Q: What does MACE-MPA-0 (machine-learned potential) give for tetragonal Sr2IBr3 (space group P-4m2)?
A: The softest optical mode frequency at q = 0 (negative if unstable) is 22.03 cm-1.

Task: estimate the AM05 result for orthorhombic InAl4SbAs4 (space group Imm2) ((001) plane strained biaxially by +1.5%, remaining dimensions unchanged).
Answer: strain energy 4.813 meV/atom and ⟨σ∥⟩ (tension positive) 1.994 GPa

Q: What does r2SCAN meta-GGA give for Sr2CuInO3S (space group P4/nmm) (+1.6% biaxial strain in the (001) plane)?
A: The softest optical mode frequency at q = 0 (negative if unstable) is -60.56 cm-1.

Q: What does r2SCAN meta-GGA give for cubic CrFeCoPb (space group F-43m) (remark: doubtful: the cells may be in different spin or electronic states, so their differences needn't come from the stated change)?
A: The mass density is 10.91 g/cm³, the mean nearest-neighbor separation is 2.644 Å, the lattice parameter a is 6.107 Å and the average nearest-neighbor distance at the 8-coordinate Pb site is 2.644 Å.

Task: estimate the DFT (PBEsol) result for cubic KBaHgAs (space group F-43m) (remark: doubtful).
Answer: average ε∞ 18.53 and directionally averaged long-wavelength refractive index 4.305

Q: What does DFT (PBEsol) give for tetragonal SrGa2Bi (space group P4/mmm) (cell parameters taken from SrSn2Bi) (remark: without LO-TO splitting)?
A: The highest Γ-point phonon frequency is 127 cm-1.

Measurements on BaNb2O6 (orthorhombic) find a static permittivity of 30 (ceramic, at microwave frequency).
Task: estimate the DFT (PBEsol) result for monoclinic BaNb2O6 (space group C2/m).
Answer: static relative permittivity 17.2

Q: What does r2SCAN meta-GGA give for tetragonal ScSnTe (space group P4/nmm) (pressurized to 1 GPa)?
A: The (V − V0)/V0 is -1.567 %.

Q: What does r2SCAN+rVV10 give for triclinic CaCrBr5Cl (space group P1)?
A: The formation energy is -1.57 eV atom⁻¹.

Task: estimate the DFT-LDA result for InGaBi2S2 (space group Cm) (remark: without LO-TO splitting).
Answer: highest Γ-point phonon frequency 287 cm-1

Q: What does HSE06 hybrid DFT give for Ti5W (space group P4/mmm)?
A: The density of states within about 0.2 eV of the Fermi energy is 1.276 states/eV per atom.

Task: estimate the DFT (PBEsol) result for tetragonal MgCdSe2 (space group P-4m2).
Answer: volume 27.1 Å³/atom

Task: estimate the HISS result for orthorhombic WCoPt (space group Imm2).
Answer: calculated band gap Eg 0.00 eV

Task: estimate the rVV10 result for La4TeSe3At4 (space group Cm).
Answer: volume 40.4 Å³/atom

Task: estimate the optB88-vdW result for AgSb (space group P21/m).
Answer: density of states within about 0.2 eV of the Fermi energy 0.412 states/eV per atom and mean Fermi velocity ⟨vF⟩ 9.237 10⁵ m/s

Q: What does DFT (PBEsol) give for rhombohedral Lu2NO (space group R-3m)?
A: The electron-phonon resistivity at 300 K is 11.6 μΩ cm.